wurtz-stannite Cu2HgSiS4; derived from AMSET without the carriers' screening of phonons (r²SCAN's bands fitted to HSE06's, with spin-orbit coupling), and from the phonons' Boltzmann equation (r²SCAN); peak p-type ZT at 600 K with the lattice thermal conductivity scaled from 300 K: 0.56
In3 K1 Pd2 (space group P6/mmm); r²SCAN+rVV10; bulk modulus B_0: 60 GPa
TbBiO3 (space group R3c); DFT-HSE06 (remark: 4f levels left out); calculated direct gap E_g^dir: 4.71 eV
Li1 Mn1 O4 V1 (space group Cmcm), temperature: 300, mass of: Li, mass: 63.5; Boltzmann equation in PET-OMat, on a structure that the potential relaxed and DFT didn't, with Li's mass set to 63.5; κ_C/(κ_P + κ_C) at room temperature (MLIP-based phonon BTE, mass substitution on one element): 14.60 %; four-phonon scattering fraction for heat-carrying phonons at room temperature (BTE, MLIP, one element's mass changed): 12.8 %; Λ_50 at room temperature (phonon BTE, MLIP, mass of one element changed): 13.4 nm; κ_lat(300 K) along the a axis from the BTE with MLIP force constants and mass substitution on one element: 2.08 W/(m K); b-axis lattice thermal conductivity κ_lat at room temperature with mass substitution on one element (machine-learned interatomic potential, phonon BTE): 3.01 W/(m K); lattice thermal conductivity along the c axis at room temperature (BTE, machine-learning potential) with the atomic mass of one element changed: 3.24 W/(m K)
As3 Se2 (space group R-3m); DFT-r2SCAN; ρ(300 K) for 8 nm × 8 nm wire (r2SCAN, SOC-corrected where applicable): 80.9 μΩ·cm; electron transport relaxation time τ_tr at room temperature (Drude model, r2SCAN, incl. any SOC correction): 7.5 fs; electrical resistivity due to phonon scattering at 77 K in the Ziman approximation, using r2SCAN with any correction for spin-orbit interaction: 13.75 μΩ·cm; plasma energy ħω_p calculated with r2SCAN, including any SOC shift: 3.09 eV; (1/ρ)(dρ/dT) of the phonon-limited resistivity at room temperature in r2SCAN with any SOC correction: 0.347 % per K; ratio of the largest to the smallest principal resistivity: 1.96
Ge2 La1 Rh2 (space group I4/mmm); DFT-r2SCAN; ρ(300 K) for 8 nm × 8 nm wire (r2SCAN, SOC-corrected where applicable): 20.8 μΩ·cm; electron transport relaxation time τ_tr at room temperature (Drude model, r2SCAN, incl. any SOC correction): 13.7 fs; electrical resistivity due to phonon scattering at 77 K in the Ziman approximation, using r2SCAN with any correction for spin-orbit interaction: 3.69 μΩ·cm; plasma energy ħω_p calculated with r2SCAN, including any SOC shift: 4.04 eV; (1/ρ)(dρ/dT) of the phonon-limited resistivity at room temperature in r2SCAN with any SOC correction: 0.358 % per K; resistivity along the most resistive direction divided by that along the least resistive (r²SCAN, any spin-orbit correction included): 2.57
Mg2 O3 V1 (space group P-3m1); r²SCAN+U; r2SCAN+U BTE phonon MFP at 50% thermal conductivity accumulation at room temperature: 27.5 nm; 4-phonon to total scattering rate ratio τ_4ph⁻¹/τ_tot⁻¹ for heat-carrying modes (phonon BTE, r2SCAN+U, 300 K): 7.1 %; fraction of bulk lattice thermal conductivity retained at a grain size of 50 nm (300 K, r2SCAN+U): 54.9 %
stannite-type Ag2ZnGeS4; DFT-HSE06; calculated energy band gap: 1.75 eV; vs experiment: band gap 2.5 eV (tetragonal)
Ba1 Ga4 O7 (space group Pnma); DFT-r2SCAN; bulk modulus B_0: 45 GPa
Ir2 Mn1 (space group Immm); DFT-r2SCAN; bulk modulus B_0: 257 GPa
Cd4 Li1 Sr1 (space group P-6m2), (30-31)-oriented surface; DFT-r2SCAN; surface energy γ: 0.71 J m⁻²
Cd1 S4 Sc8 (space group I4/m); anisotropic Eliashberg theory in r²SCAN; anisotropic Migdal–Eliashberg critical temperature T_c (r²SCAN, SOC-corrected where applicable): 0.4 K
Al6 Mo1 Ti1 (space group P4/mmm), (112)-oriented surface; DFT-r2SCAN; surface energy γ: 1.60 J m⁻²
Ag1 Na3 O6 Sn2 (space group C2/m); r²SCANh; calculated direct gap E_g^dir: 2.18 eV; calculated band gap including spin-orbit coupling: 2.15 eV; ρ_calc: 5.73 g/cc
Al1 Cd1 Sb1 Te1 (space group Pca21); r²SCANh; calculated direct gap E_g^dir: 2.07 eV; calculated band gap including spin-orbit coupling: 1.86 eV; ρ_calc: 5.07 g/cc; E_hull (compound itself excluded from the hull): 14 meV atom⁻¹
Be2 N2 Sr1 (space group I4/mcm); DFT-HSE06; calculated direct gap E_g^dir: 3.18 eV; calculated band gap including spin-orbit coupling: 3.06 eV
C1 N1 Ta4 (space group C2/m); DFT-r2SCAN; root-mean-square band velocity at E_F: 6.54 10⁵ m/s; intraband plasma frequency for a-axis polarisation: 5.93 eV; b-axis plasma energy ħω_p: 5.21 eV; Drude plasma frequency for E ∥ c: 5.48 eV
Ba1 Sb1 (space group P-62m); DFT-r2SCAN; bulk modulus B_0: 30 GPa
Al1 O3 V1 (space group R-3); Meep, on r²SCAN+U with the gap of HSE06; wire-grid PER at 193 nm: 10.1 dB; wire-grid polarizer transmittance at 193 nm: 55 %
NaInTe2 (space group I-42d); r²SCAN+rVV10; static dielectric constant κ: 8.6
Sc2CuGa8 (space group P4/mmm); DFT-r2SCAN; degree of cancellation of the positive thermal expansivity contribution by negative-γ phonon modes at room temperature (r2SCAN meta-GGA): 0.00 %; fully quasi-harmonic mean linear thermal expansivity at room temperature computed with r2SCAN: 20.0 ×10⁻⁶ K⁻¹; Eα² at room temperature (Young's modulus E, mean linear CTE α from r2SCAN): 31.2 J/(m³ K²)
P3 Sb1 Sn2 Zn2 (space group C2); DD-r²SCANH with spin-orbit coupling; calculated energy band gap: 0.96 eV
β-nickelous oxalate; Boltzmann equation in r²SCAN+U; relative contribution of phonon coherences to the lattice thermal conductivity at room temperature (BTE, r2SCAN+U): 3.35 %; mean relative phonon linewidth at room temperature (BTE, r2SCAN+U): 1.63 %
Li1 Mo1 S2 (space group P-1); harmonic phonons in HSE06 (as a correction to r²SCAN's); mean phonon wavenumber at the HSE06 level: 282 1/cm; HSE06 zero-point energy: 52.5 meV atom⁻¹; HSE06 frequency of the lowest cell-doubling zone-boundary mode (imaginary modes shown as negative): 53 1/cm; highest HSE06 phonon frequency: 455 1/cm; rms vibrational amplitude of lithium along a single axis at 0 K with the HSE06 hybrid functional: 0.0958 Å; average Li force constant calculated with the HSE06 hybrid functional: 32.6 N/m
CsSmSiS4 (space group P212121); DFT-HSE06; HSE06 maximum zone-center phonon frequency without the non-analytical term correction: 571 1/cm; dS/dΩ of the strongest Raman line with ω > 50 cm⁻¹ (HSE06): 217.4 10⁻⁹ per cm and steradian; HSE06-calculated total Raman efficiency S_tot for shifts above 50 cm⁻¹ without LO lines: 701.1 10⁻⁹ per cm and steradian; integrated intensity of the strongest Raman mode normalized to the total spectral area, calculated with HSE06: 31 %; position of the strongest Raman peak (HSE06): 405 1/cm
Sc6C2O3 (space group C2/m); DFT-r2SCAN; bulk modulus B_0: 151 GPa
Au1 Pb1 Y1 (space group F-43m); DFT-r2SCAN; modulus of rigidity: 39 GPa; Young modulus: 100 GPa
C1 Nb1 Zr3 (space group C2/m), (010)-oriented surface; DFT-r2SCAN; surface energy γ: 1.82 J m⁻²
Bi1 Cl1 F2 (space group P21/m); DFT-HSE06; calculated energy band gap: 4.77 eV
Al6 Co1 Si2 (space group P-62m); DFT-r2SCAN; modulus of rigidity: 69 GPa; Young modulus: 169 GPa
La2 O9 Si3 (space group P63/m); DFT-r2SCAN; ρ_calc: 4.15 g/cc; E_hull (compound itself excluded from the hull): 43 meV atom⁻¹; atomization energy per atom: 6.73 eV/atom
wurtzite-stannite Cu2CdSiS4, temperature: 300, mass of: Cd, mass: 200.6; Boltzmann equation in r²SCAN, with Cd's mass set to 200.6; relative coherence contribution to the lattice thermal conductivity at room temperature (BTE, r2SCAN, one element's mass changed): 4.07 %; four-phonon scattering fraction for heat-carrying modes at room temperature from the Boltzmann transport equation with r2SCAN and an altered atomic mass for one element: 13.4 %; phonon MFP at 50% κ_L accumulation at room temperature from the r2SCAN BTE with the atomic mass of one element modified: 166.2 nm; BTE-calculated LTC along the a axis at room temperature using r2SCAN with one element assigned a different mass: 3.65 W/(m K); b-direction κ_ph at room temperature from the Peierls–Boltzmann equation at the r²SCAN level, with one element assigned a different atomic mass: 2.62 W/(m K); κ_ph ∥ c (300 K, phonon BTE, DFT-r2SCAN, modified mass for one element): 3.35 W/(m K)